Simulation summary

When Li2GeWO6 (P4/m) is calculated with DFT (PBEsol), the conduction-band effective mass is 0.38 m_e.
When zincblende Si₀.₅Ge₀.₅ (biaxially strained by -0.75% in the (001) plane) is calculated with GLLB-SC, the conduction-band effective mass is 0.27 m_e.